formula, system, functional, shortest N(adsorbate)-W(surface) bond length [angstrom]
EtNH2 adsorbed on bare W(110), "molecular adsorbate, areal density 0.88 nm⁻²", rev-vdW-DF2, 2.28